DFT results

r²SCAN+rVV10 run on CdGa2Cl8 [Pc] finished: magnetic moment = 0.00 μB/atom
r²SCAN+rVV10 run on HgInAsTe [R3m] finished: K0 = 50 GPa
r²SCAN+rVV10 run on silicon monotelluride (SiTe) [Cmc21] finished: magnetic moment = 0.00 μB/atom
r2SCAN meta-GGA run on Pd6Pt3Ga [P21/m], (113) surface finished: E_surf = 1.54 J/m2